DFT results

PBEsol gives TaVN2 [P3m1] (under 1.5 GPa pressure) a ΔV/V of -0.591 %.
r2SCAN gives Ti3Ta2Al11 [P4mm] (remark: doubtful: it includes the strain energy of another functional's geometry) a formation energy of -0.4 eV per atom.
r2SCAN+rVV10 gives Si7C9 [Pmm2] an atomic volume of 13 Å³ per atom.
SCAN predicts that InAlO3 [R3m] (on the lattice of GaAlO3) has a calculated Eg (direct) of 4.263 eV.